Relaxed structures from a DFT study of Pt on Al's site in Ga3AlAs4 (P-43m)

They can include metastable forms and reference structures, such as a clean host or a free molecule. Learned potentials proposed many of the starting structures, and made any amorphous part.

A periodic cell (Al11As48Ga36Pt, charge -1), relaxed in r2SCAN:
96
Lattice="5.6712 11.3425 5.6712 5.6712 5.6712 -11.3425 -5.6712 11.3425 -5.6712" pbc="T T T"
Ga -0.028 14.269 -14.204
As 1.44 15.587 -12.734
Pt 5.669 5.67 -11.342
Ga 2.844 14.148 -11.335
Al 0.006 16.999 -11.335
Ga 2.844 19.858 -11.332
As 4.278 9.835 -9.938
As 1.437 12.725 -9.916
As -1.406 15.57 -9.923
As 4.261 15.576 -9.925
As 1.421 18.425 -9.923
As 4.257 21.301 -9.935
Ga 5.719 8.407 -8.524
Ga 2.859 11.271 -8.521
Ga 5.67 14.148 -8.505
Ga 0.022 14.161 -8.499
Ga 2.848 17.007 -8.511
Ga -0.001 19.838 -8.504
Ga 5.662 19.867 -8.521
Ga 2.836 22.705 -8.507
As 4.248 7.072 -7.067
As 1.421 9.899 -7.078
As 7.097 9.913 -7.097
As -1.395 12.742 -7.095
As 4.246 12.727 -7.097
As 1.427 15.598 -7.085
As 7.068 15.594 -7.107
As 4.257 18.432 -7.098
As 1.413 21.275 -7.096
As 7.111 21.252 -7.106
As 4.268 24.121 -7.102
Ga -2.861 8.598 -5.703
Al 0.01 11.328 -5.666
Al 5.684 11.335 -5.675
Ga 2.841 14.167 -5.674
Al 0 17.007 -5.661
Al 5.671 17.011 -5.679
Ga 2.831 19.845 -5.685
Ga 8.533 19.758 -5.714
Al 5.702 22.684 -5.71
Ga 2.845 8.49 -5.649
Ga -2.848 14.082 -5.626
Ga 8.526 14.263 -5.643
As 1.421 12.754 -4.251
As 7.094 12.774 -4.264
As 4.249 15.604 -4.26
As 4.3 21.256 -4.316
As 1.427 7.054 -4.235
As -1.391 9.915 -4.234
As 4.26 9.928 -4.246
As -4.201 12.588 -4.209
As -1.421 15.588 -4.247
As 9.883 15.745 -4.214
As 1.408 18.448 -4.249
As 7.078 18.419 -4.248
Ga 2.909 22.68 -2.909
Ga 2.822 5.6 -2.814
Ga 0.009 8.477 -2.828
Ga -2.758 11.33 -2.761
Ga 2.835 11.337 -2.825
Ga 0.013 14.188 -2.829
Ga 5.66 14.175 -2.842
Ga -2.818 17.032 -2.82
Ga 2.836 17.034 -2.839
Ga 8.438 17.007 -2.767
Ga 5.669 19.843 -2.846
Ga 0.033 19.938 -2.812
As 1.462 21.425 -1.458
As 1.405 4.163 -1.396
As -1.407 7.059 -1.408
As 4.247 7.056 -1.426
As 1.42 9.905 -1.413
As -1.374 12.777 -1.376
As 4.248 12.762 -1.415
As 1.41 15.629 -1.416
As 7.03 15.586 -1.374
As -1.408 18.496 -1.41
As 4.241 18.451 -1.408
Al 0.001 5.609 -0.001
Ga 2.839 8.477 -0.002
Al 0.003 11.326 0
Al 5.666 11.339 -0.003
Ga 2.824 14.196 -0.01
Ga 8.498 14.171 -0.005
Al 5.634 17.014 0.028
Al 0.001 17.067 -0.002
As 1.408 7.06 1.407
As 4.239 9.922 1.397
As 7.095 12.748 1.405
As 1.376 12.781 1.374
As 4.237 15.585 1.437
As 1.409 18.498 1.407
Ga 2.763 11.337 2.761
Ga 2.817 17.034 2.816
Ga 5.628 14.087 2.859
As 4.207 12.595 4.205

A periodic cell (Al11As48Ga36Pt, charge -3), relaxed in r2SCAN:
96
Lattice="5.6712 11.3425 5.6712 5.6712 5.6712 -11.3425 -5.6712 11.3425 -5.6712" pbc="T T T"
As 1.41 15.592 -12.795
Ga 2.818 14.178 -11.371
Al -0.006 16.993 -11.367
Ga 2.849 19.861 -11.341
As 4.268 9.883 -9.941
As 1.421 12.744 -9.934
As -1.425 15.58 -9.933
As 4.258 15.578 -9.938
As 1.415 18.418 -9.94
As 4.261 21.28 -9.923
Ga 5.746 8.476 -8.528
Ga 2.853 11.307 -8.534
Ga -0.023 14.138 -8.509
Ga 5.698 14.182 -8.495
Ga 2.843 17 -8.518
Ga 0.001 19.835 -8.503
Ga 5.683 19.854 -8.52
Ga 2.828 22.677 -8.488
Ga 5.596 25.528 -8.529
As 4.263 7.067 -7.12
As 1.413 9.91 -7.101
As 7.094 9.948 -7.064
As -1.444 12.738 -7.084
As 4.257 12.743 -7.1
As 1.417 15.568 -7.11
As 7.129 15.586 -7.085
As 4.275 18.412 -7.102
As 1.417 21.25 -7.073
As 7.078 21.284 -7.102
As 4.237 24.077 -7.054
Ga 2.837 8.467 -5.7
Al -0.019 11.323 -5.68
Al 5.663 11.332 -5.652
Ga 2.843 14.164 -5.674
Al 0.026 17.004 -5.685
Al 5.708 16.998 -5.678
Ga 2.866 19.828 -5.674
Ga 8.534 19.812 -5.748
Al 5.672 22.667 -5.685
Ga -2.851 14.147 -5.601
Ga 8.535 14.187 -5.593
As 1.413 7.072 -4.255
As -1.448 9.92 -4.266
As 4.239 9.896 -4.26
As -4.29 12.717 -4.294
As 1.408 12.746 -4.258
As -1.389 15.622 -4.254
As 4.275 15.579 -4.261
As 9.967 15.62 -4.287
As 1.442 18.401 -4.285
As 7.136 18.4 -4.268
As 4.293 21.248 -4.277
As 7.061 12.729 -4.235
Ga -0.024 8.505 -2.858
Ga -2.863 11.402 -2.868
Ga 8.534 16.92 -2.856
Ga 5.699 19.806 -2.878
Ga 2.813 5.634 -2.823
Ga 2.832 11.327 -2.832
Ga 0.005 14.19 -2.828
Ga 5.673 14.157 -2.812
Ga -2.801 17.026 -2.806
Ga 2.861 17.006 -2.849
Ga 0.082 19.86 -2.813
Ga 2.82 22.593 -2.814
As 1.406 4.212 -1.407
As -1.423 7.071 -1.427
As 4.246 7.071 -1.419
As 1.41 9.906 -1.419
As 4.247 12.741 -1.401
As -1.402 12.762 -1.406
As 1.424 15.608 -1.417
As 7.07 15.575 -1.384
As 4.295 18.404 -1.438
As -1.402 18.463 -1.407
As 1.389 21.291 -1.38
Ga 2.819 19.856 -0.08
Al 0 5.647 -0.004
Ga 2.852 8.511 0.023
Al 0 11.346 -0.005
Al 5.67 11.325 0.03
Ga 8.471 14.136 0.022
Ga 2.83 14.184 0.006
Al 0.008 17.04 0.002
Al 5.663 16.995 -0.004
Pt 0.007 22.666 0.002
As 1.424 7.07 1.419
As 1.402 12.755 1.395
As 4.246 15.612 1.405
As 1.414 18.465 1.409
As 4.262 9.916 1.452
As 7.08 12.73 1.457
Ga 2.809 17.017 2.804
Ga 2.865 11.403 2.861
Ga 5.601 14.138 2.859
As 4.296 12.709 4.292

A periodic cell (Al11As48Ga36Pt, charge -2, atomic moments summing to 0.7 μB), relaxed in r2SCAN:
96
Lattice="5.6712 11.3425 5.6712 5.6712 5.6712 -11.3425 -5.6712 11.3425 -5.6712" pbc="T T T"
As 1.371 18.386 -15.551
Ga 2.823 17.045 -14.173
Ga 2.848 22.672 -14.161
As 4.247 12.733 -12.757
As 1.417 15.581 -12.763
As 4.269 18.425 -12.738
Al -0.01 16.988 -11.352
Al 5.666 11.311 -11.338
Ga 2.816 14.152 -11.346
Al 5.669 17.003 -11.343
Ga 2.841 19.847 -11.334
As 4.255 9.89 -9.928
As 1.403 12.723 -9.924
As -1.424 15.573 -9.919
As 4.255 15.568 -9.933
As 1.412 18.407 -9.931
As 4.258 21.266 -9.924
Ga 5.715 8.502 -8.493
Ga 2.839 11.305 -8.514
Ga -0.03 14.125 -8.499
Ga 5.683 14.162 -8.499
Ga 2.833 16.983 -8.514
Ga -0.005 19.829 -8.508
Ga 5.676 19.837 -8.517
Ga 2.834 22.676 -8.497
Ga 8.489 22.672 -8.522
Ga 5.646 25.53 -8.533
As 4.26 7.076 -7.097
As 1.408 9.904 -7.086
As 7.09 9.944 -7.052
As -1.455 12.72 -7.073
As 4.254 12.734 -7.088
As 1.406 15.556 -7.104
As 7.109 15.584 -7.101
As 4.264 18.402 -7.101
As 9.915 18.396 -7.073
As 1.412 21.248 -7.085
As 7.065 21.272 -7.095
As 4.244 24.093 -7.078
Ga 2.831 8.473 -5.678
Al -0.023 11.312 -5.667
Pt -5.609 11.378 -5.729
Ga 2.835 14.155 -5.674
Ga 8.561 14.207 -5.65
Al 0.003 16.975 -5.685
Al 5.697 16.993 -5.679
Ga 2.849 19.822 -5.682
Ga 8.516 19.83 -5.73
Al 5.649 22.666 -5.681
Ga 2.813 25.486 -5.655
Al 5.68 11.348 -5.644
Ga -2.882 14.115 -5.607
As -1.449 9.908 -4.256
As 4.248 9.908 -4.259
As 1.408 12.736 -4.256
As -1.418 15.581 -4.257
As 4.269 15.571 -4.267
As 10.024 15.642 -4.322
As 1.433 18.377 -4.296
As 7.117 18.412 -4.271
As 4.259 21.241 -4.258
As 1.408 7.064 -4.248
As 7.105 12.764 -4.25
Ga 2.853 16.988 -2.851
Ga 8.562 16.968 -2.881
Ga 5.686 19.81 -2.858
Ga 2.816 5.631 -2.819
Ga -0.023 8.492 -2.845
Ga 2.831 11.322 -2.83
Ga -0.001 14.169 -2.831
Ga 5.684 14.162 -2.826
Ga 0.055 19.812 -2.846
Ga 2.789 22.603 -2.8
As 1.403 4.207 -1.401
As 4.249 7.062 -1.415
As 1.409 9.901 -1.414
As 4.257 12.739 -1.413
As 1.422 15.589 -1.423
As 7.106 15.58 -1.42
As -1.408 18.426 -1.425
As 4.285 18.389 -1.435
As 1.374 21.206 -1.39
Ga 2.832 19.823 -0.054
Ga 2.844 8.495 0.016
Al 5.667 11.319 0.02
Ga 2.836 14.17 -0.001
Al 0.006 17.015 -0.005
Al 5.684 16.986 -0.017
As 1.418 7.062 1.418
As 4.26 9.903 1.438
As 1.402 12.749 1.393
As 7.074 12.732 1.444
As 4.254 15.599 1.402
As 1.42 18.428 1.412
Ga 2.85 11.379 2.838
Ga 5.613 14.14 2.856

A periodic cell (Al11As48Ga36Pt, atomic moments summing to 0.7 μB), relaxed in r2SCAN:
96
Lattice="5.6712 11.3425 5.6712 5.6712 5.6712 -11.3425 -5.6712 11.3425 -5.6712" pbc="T T T"
Ga -0.01 14.231 -14.205
As 1.435 15.584 -12.748
As 4.245 24.131 -12.745
Al -0.009 11.364 -11.352
Ga 2.847 14.157 -11.339
Al 0.011 17.005 -11.347
Ga 2.833 19.854 -11.341
Al 5.667 22.71 -11.34
As 7.039 18.458 -9.965
As 4.261 9.874 -9.949
As 1.43 12.741 -9.922
As 7.084 12.745 -9.927
As -1.404 15.585 -9.93
As 4.254 15.591 -9.925
As 1.418 18.427 -9.927
As 4.24 21.29 -9.932
As 7.086 24.127 -9.924
Ga 5.682 8.424 -8.555
Ga 8.414 17.014 -8.57
Ga 2.847 11.303 -8.517
Ga -2.811 11.364 -8.508
Ga 0.025 14.183 -8.509
Ga 5.66 14.161 -8.51
Ga 2.838 17.016 -8.507
Ga 5.65 19.868 -8.513
Ga 2.821 22.702 -8.511
As 4.256 7.068 -7.09
As 1.422 9.909 -7.086
As 7.085 9.894 -7.121
As 4.246 12.741 -7.095
As -1.38 12.758 -7.092
As 1.421 15.611 -7.073
As 7.058 15.599 -7.097
As 4.244 18.441 -7.089
As 9.825 18.369 -7.149
As 1.407 21.275 -7.09
As 7.071 21.282 -7.096
As 4.249 24.124 -7.106
Al -0.007 5.675 -5.668
Ga 2.846 8.497 -5.672
Al 0.019 11.335 -5.666
Al 5.676 11.328 -5.693
Ga -2.825 14.131 -5.664
Ga 2.836 14.174 -5.673
Ga 8.506 14.231 -5.664
Al 5.655 17.018 -5.678
Ga 8.476 19.825 -5.695
Ga 2.827 19.862 -5.671
Ga -2.82 8.537 -5.646
Al 0.002 17.031 -5.649
As 1.439 7.061 -4.253
As 4.263 9.923 -4.259
As 7.081 12.772 -4.268
As -1.418 15.591 -4.251
As 4.243 15.606 -4.257
As 9.945 15.691 -4.284
As 7.069 18.426 -4.256
As 4.26 21.273 -4.265
As -1.365 9.905 -4.231
As -4.164 12.616 -4.238
As 1.424 12.756 -4.248
As 1.406 18.477 -4.219
Ga 2.842 5.634 -2.827
Ga 0.037 8.478 -2.824
Ga 5.669 8.501 -2.837
Ga -2.755 11.305 -2.778
Ga 2.844 11.337 -2.833
Ga 0.012 14.185 -2.832
Ga 5.658 14.18 -2.841
Ga -2.831 17.017 -2.832
Ga 2.83 17.032 -2.834
Ga 8.483 17.019 -2.832
Ga -0.01 19.929 -2.776
Ga 5.666 19.854 -2.839
As 1.413 4.206 -1.409
As -1.405 7.068 -1.416
As 4.255 7.075 -1.415
As 1.433 9.916 -1.407
As -1.39 12.774 -1.392
As 4.25 12.762 -1.412
As 1.412 15.618 -1.416
As 7.072 15.592 -1.414
As 4.251 18.443 -1.414
As 1.448 21.367 -1.345
Pt -0.017 0.123 -0.047
Al 0.007 5.64 -0.004
Ga 2.845 8.493 0.01
Al -0.004 11.329 -0.007
Al 5.667 11.346 0.005
Ga 2.829 14.193 -0.007
Ga 8.5 14.18 -0.001
As 4.241 9.941 1.423
As 7.089 12.755 1.42
As 4.252 15.596 1.419
Ga 5.64 14.133 2.849
Ga 2.828 17.019 2.829

A periodic cell (Al11As48Ga36Pt, charge +2, atomic moments summing to 0.6 μB), relaxed in r2SCAN:
96
Lattice="5.6712 11.3425 5.6712 5.6712 5.6712 -11.3425 -5.6712 11.3425 -5.6712" pbc="T T T"
Ga 2.84 11.36 -14.169
Ga 0.035 14.19 -14.168
As 4.255 18.456 -12.755
As 4.251 24.114 -12.759
As 1.425 15.605 -12.741
Pt 5.658 5.696 -11.351
Ga 2.813 8.533 -11.31
Al 0.006 11.367 -11.334
Ga 2.851 14.181 -11.326
Al 0.006 17.026 -11.332
Ga 2.83 19.858 -11.332
Al 5.667 22.695 -11.342
As 4.257 9.938 -9.929
As 1.422 12.77 -9.917
As -1.41 15.606 -9.921
As 4.253 15.618 -9.916
As 1.413 18.442 -9.919
As 7.085 18.461 -9.924
As 4.252 21.285 -9.926
Ga 2.824 5.722 -8.504
Ga -0.008 8.538 -8.492
Ga 5.634 8.505 -8.507
Ga -2.828 11.394 -8.513
Ga 2.834 11.354 -8.495
Ga 0.017 14.207 -8.503
Ga 5.66 14.18 -8.515
Ga 2.83 17.032 -8.5
Ga 8.484 17 -8.521
Ga 5.657 19.863 -8.501
Ga 2.832 22.696 -8.51
As 4.251 7.092 -7.076
As 1.422 9.934 -7.081
As 7.094 9.917 -7.103
As -1.399 12.767 -7.091
As 4.253 12.772 -7.086
As 1.418 15.622 -7.072
As 7.07 15.614 -7.089
As 4.246 18.446 -7.081
As 9.921 18.432 -7.075
As 1.41 21.286 -7.09
As 7.085 21.279 -7.095
As 4.248 24.116 -7.095
Ga 2.846 2.865 -5.675
Al 0.009 5.691 -5.661
Ga 2.841 8.532 -5.657
Al 5.672 11.35 -5.691
Al 0.013 11.355 -5.665
Ga -2.822 14.185 -5.707
Ga 2.832 14.191 -5.67
Ga 8.491 14.188 -5.705
Al -0.016 17.029 -5.665
Al 5.656 17.029 -5.668
Ga 2.824 19.867 -5.677
Ga -2.816 8.515 -5.633
As 4.266 9.949 -4.252
As -4.258 12.722 -4.271
As 1.423 12.77 -4.254
As 7.088 12.774 -4.253
As 4.246 15.615 -4.257
As 9.948 15.629 -4.272
As 4.241 21.28 -4.255
As 1.427 7.098 -4.248
As -1.392 9.932 -4.245
As -1.425 15.594 -4.244
As 7.068 18.448 -4.25
As 1.416 18.452 -4.241
Ga 0.027 2.856 -2.845
Ga 2.849 5.682 -2.835
Ga 0.019 8.508 -2.817
Ga 5.67 8.521 -2.838
Ga -2.812 11.317 -2.816
Ga 2.842 11.36 -2.837
Ga 0.01 14.186 -2.837
Ga 5.661 14.195 -2.845
Ga 2.83 17.025 -2.832
Ga -0.034 19.87 -2.836
As 1.416 4.265 -1.411
As -1.413 7.097 -1.411
As 4.256 7.102 -1.415
As 1.426 9.946 -1.414
As 4.259 12.776 -1.419
As 1.412 15.614 -1.413
As 7.087 15.606 -1.428
As 4.251 18.441 -1.419
As 1.411 21.305 -1.377
Al 0.005 5.685 0.005
Ga 2.83 8.511 -0.006
Al 0.001 11.346 0.002
Al 5.671 11.359 -0.009
Ga 2.838 14.193 -0.009
As 1.42 7.101 1.42
As 4.251 9.946 1.409
As 7.089 12.775 1.407
As 4.246 15.605 1.42
As 1.416 18.439 1.414
Ga 2.827 5.675 2.828

A periodic cell (Al5As24Ga18Pt, charge +2, net moment 1 μB), relaxed in HSE06:
48
Lattice="-5.6712 -5.6712 5.6712 -5.6712 5.6712 5.6712 -5.6712 0 -11.3425" pbc="T T T"
As -7.087 1.433 -7.075
Ga -8.483 -2.825 -5.734
Al -5.671 -0.001 -5.654
Ga -8.482 2.852 -5.624
As -9.945 -4.309 -4.323
As -12.74 -1.416 -4.271
As -7.105 -1.429 -4.262
As -9.919 1.428 -4.262
Ga -11.377 -2.853 -2.854
Ga -11.285 2.885 -2.866
Ga -2.862 -0.06 -2.837
Ga -8.503 -0.002 -2.838
Ga -5.662 2.824 -2.821
As -12.733 1.451 -1.457
As -7.107 -4.254 -1.441
As -9.916 -1.446 -1.443
As -4.302 -1.412 -1.414
As -15.52 -1.335 -1.43
As -7.086 1.406 -1.413
As -9.92 4.27 -1.404
Ga -8.508 -2.849 -0.002
Al -11.323 0.006 -0.033
Al -5.693 0.003 0.032
Ga -8.506 2.818 -0.003
As -9.911 -4.255 1.435
As -7.098 -1.45 1.443
As -12.713 -1.41 1.41
As -1.497 -1.33 1.435
As -9.924 1.408 1.412
As -7.093 4.273 1.403
As -4.285 1.451 1.453
Ga -14.153 -0.064 2.833
Ga -8.511 -0.003 2.835
Ga -11.354 2.823 2.817
Ga -5.639 -2.855 2.853
Ga -2.9 0.065 2.897
Ga -5.728 2.882 2.859
As -7.082 -4.305 4.33
As -9.915 -1.423 4.258
As -4.277 -1.418 4.27
As -7.096 1.429 4.261
Ga -8.526 2.858 5.622
Ga -8.537 -2.82 5.727
Al -11.345 0.004 5.652
Al -5.673 0.023 5.671
Pt -5.673 5.59 5.668
As -9.926 1.434 7.077
Ga -8.443 0.063 8.442

A periodic cell (Al5As24Ga18Pt, charge +1), relaxed in HSE06:
48
Lattice="-5.6712 -5.6712 5.6712 -5.6712 5.6712 5.6712 -5.6712 0 -11.3425" pbc="T T T"
As -7.096 1.428 -7.076
Ga -8.502 -2.861 -5.725
Al -5.673 0.002 -5.66
Ga -8.48 2.883 -5.663
As -9.966 -4.361 -4.375
As -12.704 -1.435 -4.307
As -7.119 -1.43 -4.277
As -9.926 1.468 -4.271
As -4.235 1.413 -4.233
Ga -14.053 0.048 -2.952
Ga -11.36 -2.902 -2.89
Ga -5.692 -2.837 -2.853
Ga -8.517 0.012 -2.853
Ga -11.329 2.936 -2.891
Ga -2.846 -0.047 -2.815
As -9.927 -1.455 -1.462
As -15.434 -1.273 -1.486
As -12.719 1.458 -1.476
As -7.115 -4.256 -1.444
As -4.303 -1.411 -1.414
As -7.086 1.407 -1.415
As -9.92 4.269 -1.407
Ga -8.508 -2.836 -0.001
Al -11.324 0.008 -0.042
Al -5.691 0.004 0.04
Ga -8.507 2.822 -0.001
As -12.71 -1.409 1.411
As -9.927 1.408 1.416
As -7.096 4.274 1.408
As -7.086 -1.458 1.464
As -1.572 -1.255 1.479
As -4.298 1.457 1.47
Ga -14.171 -0.052 2.813
Ga -5.656 -2.905 2.891
Ga -11.324 -2.837 2.85
Ga -8.498 0.011 2.852
Ga -2.959 0.052 2.947
Ga -5.688 2.93 2.883
As -9.904 -1.422 4.275
As -4.311 -1.433 4.302
As -7.091 1.469 4.27
As -7.059 -4.359 4.383
Ga -8.52 -2.856 5.717
Al -11.347 0.009 5.659
Al -5.673 0.042 5.67
Ga -8.528 2.89 5.665
Pt -5.664 5.443 5.661
As -9.918 1.429 7.079

A periodic cell (Al5As24Ga18Pt, net moment 1 μB), relaxed in HSE06:
48
Lattice="-5.6712 -5.6712 5.6712 -5.6712 5.6712 5.6712 -5.6712 0 -11.3425" pbc="T T T"
As -7.118 1.447 -7.07
Ga -8.535 -2.902 -5.677
Al -11.341 0.037 -5.67
Al -5.698 0.011 -5.671
Ga -8.512 2.929 -5.682
As -9.949 -4.396 -4.287
As -12.696 -1.456 -4.313
As -7.125 -1.43 -4.275
As -9.938 1.49 -4.272
Ga -14.051 0.033 -2.954
Ga -11.333 -2.906 -2.874
Ga -8.524 0.027 -2.864
Ga -2.863 -0.014 -2.861
Ga -11.352 2.937 -2.861
Ga -5.686 -2.824 -2.843
As -9.928 -1.429 -1.452
As -15.475 -1.255 -1.515
As -12.729 1.447 -1.453
As -7.078 -4.242 -1.405
As -4.284 -1.394 -1.424
As -7.088 1.415 -1.422
As -9.919 4.277 -1.395
Ga -8.507 -2.817 0.001
Al -11.327 0.013 -0.021
Al -5.685 0.009 0.026
Ga -8.505 2.831 0
As -9.935 -4.244 1.408
As -12.728 -1.392 1.426
As -9.921 1.417 1.426
As -7.091 4.277 1.397
As -7.082 -1.434 1.457
As -1.531 -1.245 1.514
As -4.285 1.447 1.453
Ga -11.327 -2.823 2.844
Ga -5.675 -2.909 2.877
Ga -14.149 -0.014 2.863
Ga -8.487 0.026 2.865
Ga -5.661 2.935 2.859
Ga -2.959 0.037 2.954
As -7.068 -4.394 4.293
As -4.314 -1.454 4.313
As -9.89 -1.426 4.277
As -7.074 1.489 4.275
Ga -8.48 -2.898 5.675
Al -11.315 0.014 5.674
Ga -8.494 2.934 5.685
Pt -5.667 5.476 5.666
As -9.889 1.448 7.073

A periodic cell (Al5As24Ga18Pt, charge -1), relaxed in HSE06:
48
Lattice="-5.6712 -5.6712 5.6712 -5.6712 5.6712 5.6712 -5.6712 0 -11.3425" pbc="T T T"
As -7.164 1.429 -7.092
Al -5.741 -0.009 -5.712
Ga -8.554 2.936 -5.714
Ga -8.557 -2.964 -5.649
As -7.136 -1.45 -4.288
As -4.323 1.42 -4.326
As -9.957 1.473 -4.286
As -9.878 -4.461 -4.197
Ga -11.317 -2.958 -2.882
Ga -14.071 -0.031 -2.938
Ga -8.541 0.01 -2.883
Ga -2.933 -0.025 -2.945
Ga -11.387 2.928 -2.88
Ga -5.695 -2.835 -2.843
As -9.946 -1.437 -1.461
As -12.737 1.418 -1.46
As -4.285 -1.41 -1.437
As -7.101 1.397 -1.44
As -9.932 4.246 -1.4
Ga -8.521 -2.817 -0.008
Al -11.341 -0.005 -0.02
Al -5.693 -0.005 0.007
Ga -8.514 2.809 -0.008
As -12.75 -1.412 1.421
As -7.088 -1.44 1.443
As -9.93 1.399 1.424
As -4.294 1.42 1.44
As -7.099 4.25 1.386
As -1.481 -1.23 1.463
Ga -11.339 -2.835 2.826
Ga -5.716 -2.959 2.864
Ga -14.1 -0.027 2.93
Ga -8.491 0.01 2.864
Ga -2.962 -0.029 2.918
Ga -5.647 2.925 2.861
As -7.155 -4.461 4.182
As -4.328 -1.512 4.308
As -9.9 -1.445 4.271
As -12.716 1.426 4.31
As -7.077 1.472 4.271
Ga -8.477 -2.96 5.624
Al -11.298 -0.004 5.693
Al -5.681 -0.004 5.664
Ga -8.478 2.938 5.696
Pt -5.679 5.664 5.662
As -7.033 -1.513 7.016
As -9.87 1.43 7.074
As -9.879 -1.233 9.861

A periodic cell (Al5As24Ga18Pt, charge -2, net moment 1 μB), relaxed in HSE06:
48
Lattice="-5.6712 -5.6712 5.6712 -5.6712 5.6712 5.6712 -5.6712 0 -11.3425" pbc="T T T"
As -7.125 1.398 -7.112
Al -5.701 0.006 -5.703
Ga -8.53 2.875 -5.728
Ga -8.547 -2.913 -5.632
As -7.106 -1.414 -4.27
As -9.948 1.454 -4.272
As -9.915 -4.364 -4.232
Ga -11.307 -2.91 -2.868
Ga -14.132 -0.071 -2.869
Ga -8.528 0.023 -2.862
Ga -2.873 0.023 -2.888
Ga -11.404 2.88 -2.856
Ga -5.685 -2.816 -2.828
As -7.065 -4.236 -1.374
As -9.943 -1.401 -1.432
As -4.256 -1.408 -1.429
As -12.763 1.401 -1.426
As -7.093 1.425 -1.431
As -9.931 4.254 -1.417
Ga -8.517 -2.798 -0.006
Al -11.354 0.006 0.004
Al -5.674 0.004 -0.011
Ga -8.516 2.839 -0.004
As -9.964 -4.237 1.367
As -12.771 -1.41 1.42
As -7.088 -1.403 1.422
As -1.436 -1.331 1.422
As -9.934 1.423 1.427
As -4.261 1.403 1.412
As -7.096 4.252 1.408
Ga -11.344 -2.816 2.819
Ga -5.622 2.878 2.844
Ga -5.717 -2.907 2.855
Ga -2.893 -0.068 2.854
Ga -14.153 0.023 2.876
Ga -8.498 0.022 2.856
As -7.112 -4.361 4.22
As -4.301 -1.476 4.29
As -9.926 -1.41 4.261
As -7.077 1.455 4.264
Ga -8.481 -2.907 5.613
Al -11.328 0.009 5.696
Al -5.677 -0.01 5.667
Ga -8.494 2.879 5.715
Pt -5.676 5.667 5.661
As -7.051 -1.478 7.04
As -9.898 1.402 7.101
As -9.914 -1.335 9.909

A periodic cell (Al5As24Ga18Pt, charge -3), relaxed in HSE06:
48
Lattice="-5.6712 -5.6712 5.6712 -5.6712 5.6712 5.6712 -5.6712 0 -11.3425" pbc="T T T"
As -7.083 1.366 -7.144
Ga -8.53 2.816 -5.773
Al -5.666 0.001 -5.718
Ga -8.552 -2.87 -5.615
As -9.967 -4.304 -4.29
As -7.077 -1.386 -4.268
As -9.948 1.43 -4.271
Ga -11.295 -2.873 -2.876
Ga -8.53 0.014 -2.855
Ga -11.45 2.815 -2.851
Ga -5.683 -2.809 -2.82
Ga -2.816 0.055 -2.83
As -9.938 4.229 -1.455
As -7.088 -4.246 -1.389
As -9.954 -1.382 -1.405
As -4.223 -1.431 -1.421
As -12.808 1.368 -1.39
As -7.092 1.427 -1.438
Ga -8.516 -2.794 -0.008
Al -11.382 -0.001 0.026
Al -5.657 -0.003 -0.042
Ga -8.519 2.847 -0.009
As -9.945 -4.244 1.376
As -12.81 -1.431 1.404
As -7.082 -1.38 1.393
As -9.946 1.429 1.424
As -4.226 1.366 1.37
As -7.096 4.227 1.438
Ga -11.355 -2.811 2.805
Ga -2.823 -0.112 2.789
Ga -8.505 0.016 2.841
Ga -14.215 0.055 2.811
Ga -5.583 2.812 2.831
Ga -5.736 -2.872 2.858
As -7.063 -4.303 4.272
As -9.958 -1.388 4.25
As -4.282 -1.449 4.265
As -7.085 1.431 4.255
As -4.306 4.261 4.284
Ga -8.48 -2.869 5.596
Al -11.369 -0.001 5.704
Al -5.681 -0.028 5.663
Pt -5.678 5.661 5.658
Ga -8.503 2.818 5.754
As -7.052 4.263 7.037
As -7.077 -1.45 7.059
As -9.949 1.368 7.126
Ga -8.539 -0.11 8.534

A periodic cell (Al5As24Ga18Pt, charge +3), relaxed in HSE06:
48
Lattice="-5.6712 -5.6712 5.6712 -5.6712 5.6712 5.6712 -5.6712 0 -11.3425" pbc="T T T"
As -7.102 1.431 -7.072
Ga -8.484 -2.814 -5.749
Al -5.687 -0.013 -5.651
Ga -8.512 2.832 -5.597
As -9.953 -4.294 -4.29
As -7.11 -1.447 -4.256
As -9.925 1.385 -4.26
As -4.251 1.407 -4.248
Ga -2.88 -0.085 -2.867
Ga -11.413 -2.822 -2.827
Ga -8.498 -0.027 -2.832
Ga -11.256 2.831 -2.843
Ga -5.675 2.801 -2.828
As -9.914 -1.457 -1.439
As -4.307 -1.42 -1.422
As -12.753 1.431 -1.446
As -7.095 1.395 -1.421
As -9.933 4.261 -1.398
Ga -8.514 -2.872 -0.01
Al -11.331 -0.014 -0.036
Al -5.703 -0.009 0.019
Pt -0.019 -0.003 0.005
Ga -8.514 2.801 -0.012
As -7.114 -1.454 1.419
As -12.726 -1.424 1.405
As -1.426 -1.402 1.391
As -9.934 1.396 1.399
As -4.281 1.433 1.436
As -7.098 4.265 1.381
Ga -5.622 -2.822 2.804
Ga -14.151 -0.089 2.846
Ga -8.532 -0.027 2.81
Ga -11.353 2.801 2.809
Ga -5.781 2.831 2.824
Ga -2.859 0.066 2.852
As -9.917 -1.448 4.235
As -4.257 -1.416 4.235
As -12.782 1.408 4.224
As -7.109 1.382 4.246
As -7.075 -4.296 4.271
Al -11.344 -0.016 5.628
Ga -8.525 2.827 5.579
Ga -8.543 -2.819 5.729
Al -5.681 -0.003 5.665
As -7.111 -1.41 7.093
As -9.938 1.425 7.059
Ga -8.502 0.072 8.473
As -9.961 -1.381 9.95
